Calculated properties

## GaN (space group P63mc) doped with 2.7×10²¹ cm⁻³ Sb (6.25% of the N sublattice), neutral dopants arranged periodically, fixed undoped r2SCAN cell, without spin-orbit interaction
LAK on r2SCAN geometries results
remark: not checked against measurements; the valence band edge is ill-defined
calculated mean energy of the third-lowest impurity band in the gap (above the valence band edge): 1.56 eV
calculated bottom of the third-lowest impurity band in the gap (above the valence band edge): 0.75 eV
calculated top of the third-lowest impurity band in the gap (above the valence band edge): 2.19 eV
filling of the third-lowest impurity band in the gap: 100 %
share on Sb of the third-lowest impurity band in the gap: 42 %
share on Sb's neighbors of the third-lowest impurity band in the gap: 23 %